monoclinic HfO2 in P21/c, Lu on Hf's site next to Nb on Hf's site, charge +1, spin 1/2, about C1 symmetry; PBEsol on HSE06 geometries; total spin population on the Hf atoms -0.04 electrons; total spin population on the Lu atoms 0.01 electrons; total spin population on the Nb atoms 0.00 electrons; total spin population on the O atoms 1.04 electrons